Calculated properties

- a-InGaO (In:Ga = 1:5), Ga atom (neighbours O at 1.87, 1.89, 1.96, 1.97 and 2.03 Å; nearest metal Ga at 2.97 Å; 3.92 Å from the defect) at an O vacancy (charge +2; the missing O was bonded to 3 Ga; nearest metals Ga at 2.1 Å, Ga at 2.4 Å, Ga at 3.0 Å, Ga at 3.1 Å and Ga at 3.6 Å): HSE06 on r2SCAN geometries (remark: such values missed their lab check; a learned potential made the glass; includes a lasting rearrangement of the glass) C_Q (e²qQ/h) of ⁷¹Ga -14.0 MHz, quadrupole asymmetry parameter η 0.74
- Ga2O3 in the amorphous phase, Ga atom (bonded to 5 O; to 4 O without the defect; 3.98 Å from the defect) at interstitial H (charge -1; as H on metal; nearest metals Ga at 1.6 Å, Ga at 1.8 Å, Ga at 2.8 Å, Ga at 2.8 Å and Ga at 3.0 Å): LAK on r2SCAN geometries (remark: such values missed their lab check; a learned potential made the glass; usually not the lowest form at this charge; includes a lasting rearrangement of the glass) C_Q (e²qQ/h) of ⁷¹Ga -15.9 MHz
- amorphous Ga-Zn oxide (Ga:Zn = 5:1), Ga atom (bonded to 5 O; 3.22 Å from the defect) at interstitial H (charge -1; as a hydroxyl; nearest metals Zn at 2.3 Å, Ga at 2.3 Å, Ga at 2.4 Å, Ga at 2.7 Å and Ga at 3.0 Å): r2SCAN (remark: such values missed their lab check; a learned potential made the glass; metals trap two of the electrons; includes a lasting rearrangement of the glass) C_Q (e²qQ/h) of ⁷¹Ga -14.6 MHz, quadrupole asymmetry parameter η 0.49
- a-GaZnO (Ga:Zn = 1:1), Ga atom (bonded to 4 O; 2.99 Å from the defect) at an O vacancy with one H 2.2 Å away (charge -1; as H on metal; the missing O was bonded to 2 Ga and 2 Zn; the metals nearest to the vacant site are Ga at 1.4 Å, Ga at 1.6 Å, Zn at 2.1 Å, Zn at 2.6 Å and Zn at 2.7 Å): r2SCAN (remark: such values missed their lab check; a learned potential made the glass; metals trap two of the electrons) C_Q (e²qQ/h) of ⁷¹Ga -18.2 MHz, quadrupole asymmetry parameter η 0.48
- amorphous In-Ga-Zn oxide (In:Ga:Zn = 1:4:1), Ga atom (bonded to 6 O; 3.34 Å from the defect) at interstitial H (charge -1; as H on metal; nearest metals Ga at 1.6 Å, Ga at 2.1 Å, In at 3.1 Å, Ga at 3.3 Å and Ga at 3.4 Å): LAK on r2SCAN geometries (remark: such values missed their lab check; a learned potential made the glass; usually not the lowest form at this charge; includes a lasting rearrangement of the glass) C_Q (e²qQ/h) of ⁷¹Ga 12.2 MHz
- amorphous In-Ga-Zn oxide (In:Ga:Zn = 2:3:1), Ga atom (bonded to 4 O at 1.80 to 1.90 Å), defect-free, quenched sample 6: r2SCAN with semicore states (remark: such values missed their lab check; a learned potential made the glass) C_Q (e²qQ/h) of ⁷¹Ga 29.4 MHz
- a-InGaO (In:Ga = 1:1), Ga atom (bonded to 5 O at 1.88 to 2.27 Å), sample 7, generated by quenching, no defect introduced: LAK on r2SCAN geometries (remark: such values missed their lab check; a learned potential made the glass) C_Q (e²qQ/h) of ⁷¹Ga -17.4 MHz
- a-InGaO (In:Ga = 1:2), Ga atom (bonded to 5 O; 2.80 Å from the defect) at interstitial H (charge -1; as a hydroxyl; nearest metals Ga at 2.4 Å, Ga at 2.5 Å, Ga at 2.7 Å, Ga at 2.8 Å and In at 3.2 Å): LAK on r2SCAN geometries (remark: such values missed their lab check; a learned potential made the glass; it may ionize in a larger cell; metals trap two of the electrons, and in HSE06 such forms are almost never as stable as charge +1) C_Q (e²qQ/h) of ⁷¹Ga -22.9 MHz